| formula | theory | remark | result |
|---|---|---|---|
| GaMo on amorphous Al2O3 | r2SCAN | a learned potential made the glass | work function of the parted electrode 4.353 eV; unrelaxed work of separation 0.789 J/m² |
| NiTa/a-ZrO2 | r2SCAN | a learned potential made the glass | work function of the parted electrode 4.165 eV; unrelaxed work of separation 3.294 J/m² |
| crystalline AuNi/a-ZrO2, with 4.5 O/nm² at the interface | r2SCAN | a learned potential made the glass | work function of the parted electrode 6.012 eV; unrelaxed work of separation 2.275 J/m² |
| In3Hf/a-Al2O3 | r2SCAN | a learned potential made the glass | work function of the parted electrode 4.036 eV; unrelaxed work of separation 0.663 J/m² |
| NbPd/a-ZrO2 | r2SCAN | a learned potential made the glass | work function of the parted electrode 4.105 eV; unrelaxed work of separation 2.480 J/m² |
| largely disordered Y3Sc/a-Al2O3, with 7 O/nm² at the interface | r2SCAN | a learned potential made the glass | work function of the parted electrode 3.160 eV |
| crystalline Pt3Ti/a-HfSiO4, with 7 O/nm² at the interface | r2SCAN | a learned potential made the glass | work function of the parted electrode 5.710 eV; unrelaxed work of separation 2.371 J/m² |
| largely disordered Sc3Ir/a-Al2O3, with 2 O/nm² at the interface | r2SCAN | a learned potential made the glass | work function of the parted electrode 3.160 eV; unrelaxed work of separation 3.457 J/m² |
| crystalline NbRu on amorphous ZrO2 with 4.5 O/nm² between them | r2SCAN | a learned potential made the glass | work function of the parted electrode 4.789 eV; unrelaxed work of separation 3.264 J/m² |
| crystalline NbAlC2/a-HfO2 | r2SCAN | a learned potential made the glass | work function of the parted electrode 4.321 eV; unrelaxed work of separation 2.833 J/m² |
| crystalline PtRu on amorphous HfO2 | r2SCAN | a learned potential made the glass | work function of the parted electrode 5.314 eV; unrelaxed work of separation 1.465 J/m² |
| AlW on amorphous HfO2 | r2SCAN | a learned potential made the glass | work function of the parted electrode 4.274 eV; unrelaxed work of separation 2.199 J/m² |
| crystalline MoTaC2/a-Al2O3, with 7 O/nm² at the interface | r2SCAN | a learned potential made the glass | work function of the parted electrode 5.462 eV |
| largely disordered RuZr/a-HfO2, with 7 O/nm² at the interface | r2SCAN | a learned potential made the glass | work function of the parted electrode 3.894 eV |
| largely disordered NbTl/a-Al2O3, with 2 O/nm² at the interface | r2SCAN | a learned potential made the glass | work function of the parted electrode 4.230 eV; unrelaxed work of separation 1.739 J/m² |
| CuSi/a-HfO2 | r2SCAN | a learned potential made the glass | work function of the parted electrode 4.585 eV; unrelaxed work of separation 1.644 J/m² |
| crystalline Al3W/a-Al2O3, with 2 O/nm² at the interface | r2SCAN | a learned potential made the glass | work function of the parted electrode 4.326 eV; unrelaxed work of separation 1.919 J/m² |
| AlSn on amorphous HfO2 | r2SCAN | a learned potential made the glass | work function of the parted electrode 4.161 eV; unrelaxed work of separation 1.381 J/m² |
| Ag3Mg/a-ZrO2 | r2SCAN | a learned potential made the glass | work function of the parted electrode 3.548 eV; unrelaxed work of separation 1.422 J/m² |
| crystalline Ta3AlC4/a-HfO2, with 7 O/nm² at the interface | r2SCAN | a learned potential made the glass | work function of the parted electrode 5.379 eV |
| crystalline Cu/a-HfO2, with 7 O/nm² at the interface | r2SCAN | a learned potential made the glass | work function of the parted electrode 5.403 eV; unrelaxed work of separation 2.594 J/m² |
| largely disordered AlTl/a-ZrO2, with 7 O/nm² at the interface | r2SCAN | a learned potential made the glass | work function of the parted electrode 4.841 eV |
| largely disordered Zr3Cu/a-ZrO2, with 2 O/nm² at the interface | r2SCAN | a learned potential made the glass | work function of the parted electrode 3.658 eV; unrelaxed work of separation 4.319 J/m² |
| Re3Nb/a-ZrO2 | r2SCAN | a learned potential made the glass | work function of the parted electrode 4.019 eV; unrelaxed work of separation 3.133 J/m² |